crystal; space group; case; method; remark; result
α-cristobalite SiO2(101) with 4.9 single silanols per nm²; -; "band of the rock of CH3 bonded to C (mixed with the C-C stretch of CH3 bonded to C; symmetric N-C stretch of CH2 bonded to C and N; the 3rd highest in wavenumber of 7 such; one mode per cell) at the reacting site after the step O-H* + Hf(NEt2)4 → O-Hf(NEt2)3* + HNEt2, 1.6 nm² cell"; r²SCAN+rVV10; "such values missed their lab check in r2SCAN+rVV10; the product may have lower forms"; harmonic wavenumber 891 1/cm
Ge-Ge bond-breaking attack of HF2⁻(aq) on the GeH2(GeH3)-GeH3 cluster model of germanium; -; 4 additional explicit water molecules, 1 M etchant, direct pathway without adduct formation; ωB97M-V/SMD//B3LYP-D4; "this method missed its lab check; a structure keeps a stray imaginary mode"; electronic energy of the product complex relative to the isolated reactants -13.8 kJ/mol
*NH3 → *NH2 + *H on CH2CHCH2*-precovered Mo(321), 2.7 CH2CHCH2* nm⁻²; -; supercell area of 1.11 nm²; harmonic transition-state theory on rev-vdW-DF2; "this method missed its lab check on clean surfaces' barriers; any barrier to entering the layer is left out"; log10 of the reactive sticking coefficient at 300 °C, neglecting site blocking by the layer -0.5
cubic BAs; F-43m; Bi on B's site, charge +2, atom: Bi with 4 As at 2.51 Å, part of the defect; HSE06 ΔSCF on r²SCAN geometries; "such values missed their lab check, which had only other elements; one k-point can split like atoms by about 0.3 eV; the frozen core may make Bi's shifts too large"; Bi 4f XPS chemical shift vs. Bi on the B site (q = 0) 1.90 eV
clean (0001) surface of cobalt; -; "surface Co atom (bonded to 9 Co, and to C of the adsorbate; 0.1 Å above the adsorbate-free surface's top heavy atom; one of 3 alike) beside intact adsorbed CO, coverage 1.19 × 10¹⁴ cm⁻²"; PBEsol ΔSCF on r²SCAN+rVV10 geometries; about the mean of a spin-split line; Co 2p3/2 binding energy shift relative to the substrate peak -0.14 eV
rutile GeO2; P42/mnm; Mo on Ge's site, net spin 2 μB at charge 0 and 3 μB at charge -1; r2SCAN meta-GGA; one charge would lose its carrier to a band; "ΔQ (0/-1) 0.82 amu^½ Å; peak atomic displacement for the 0/-1 charge-state pair 0.07 Å"
interstitial H in amorphous In-Ga-Sn-Zn oxide (In:Ga:Sn:Zn = 2:1:1:2); -; -; HISS + transition-state theory with r²SCAN prefactors; "a learned potential made the glass; the activation energy is too high, to judge by measurements on In-Ga-Zn oxides"; SD over samples of the activation energy for defect diffusion (charge +1, 100–400 °C) 0.22 eV
amorphous In-Ga oxide (In:Ga = 1:5); -; "O atom (bonded to 3 In and 1 Ga; 3.18 Å from the defect) at an O vacancy holding two H (charge +2; as one H on metal and a hydroxyl; the missing O was bonded to 3 Ga; nearest metals Ga at 1.9 Å, Ga at 2.2 Å, Ga at 2.3 Å, In at 3.5 Å and Ga at 3.7 Å)"; HSE06 on r²SCAN geometries; "such values missed their lab check; a learned potential made the glass"; nuclear quadrupole coupling constant C_Q of ¹⁷O -2.35 MHz
breaking of the Si–N bond of SiF2-NH by a water molecule with the aid of H3PO4 in aqueous medium (silicon nitride modeled as the ring cluster SiF2NH(SiH2NH)2); -; associative attack at 1 molar etchant, with 3 more water molecules included explicitly; ωB97M-V/C-PCM//B3LYP-D4; "this method missed its lab check; the vibrations don't confirm a saddle"; Gibbs energy of activation Δ‡G for TS1 measured from the isolated reactants (formation of the Si-O bond, 25 °C) 43.5 kJ/mol
clean Si(111)-2×2 with adatoms; -; "reaction Si3H8(g) → SiH(SiH3)2* + H* (dissociative adsorption; SiH(SiH3)2 goes to the Si adatom and H to the Si rest atom) at an adatom and the nearest rest atom (bare Si and bare Si), 1.54 nm² cell"; r²SCAN+rVV10; its k-points omit Γ, so the gap may be too wide; "calculated electronic gap of the thin slab model with its surface states prior to the reaction step 0.78 eV; calculated E_gap (thin slab, incl. surface states, TS) 0.62 eV; calculated E_gap (thin slab, incl. surface states, products adsorbed) 0.70 eV"
Si2Cl6 on the Si-terminated PtSi(011) surface (axes b < a < c) with a precoverage of 5.1 F per nm²; -; supercell area of 1.58 nm²; rev-vdW-DF2; -; "longest Cl-Si bond length in the adsorbate 2.06 Å; silicon–silicon bond length in the adsorbate 2.34 Å"
amorphous LaAlO3; -; reaction La-O + HCl → La-Cl + H-O of one molecule with one La-O bond, at one 2.5 Å bond picked for a low transition state, with the attacked La bonded to 6 O, and the leaving O to 1 Al and 3 La at angles of 91°, 111° and 141° to the bond; r²SCAN+rVV10; "a learned potential made the glass; other bonds change too; the molecule falls apart with no barrier"; ZPE(products) − ZPE(free reactant molecule) − ZPE(empty glass) 0.16 eV